Compound	Symmetry	Theory	Ba 5d partial density of states at the Fermi level per eV per Ba atom	Pd 4d partial density of states at the Fermi level per eV per Pd atom	Cu 3d partial density of states at the Fermi level per eV per Cu atom
Ba₃Pd₄Cu₄	No. 217	r2SCAN	0.14	0.042	0.028